Calculated properties

orthorhombic Cr2Pd2AgAu3 in Fmmm by DFT (LDA) (remark: doubtful: it includes the strain energy of another functional's geometry) -> excess enthalpy over a mechanical mixture of P4/mmm CrPdAu2 and P4/mmm CrPdAg2 -9.910 meV atom⁻¹